(10-11) Ag2Pt surface (P-3m1, No. 164), 6.9 Å thick by HSE06 -> theoretical energy band gap 0.00 eV
Ca6O8Ru (I4/mmm, No. 139), neutral hydrogen at an interstitial site, calculated in a cell of 30 atoms by PBEsol -> greatest distance moved by any host atom 0.469 angstrom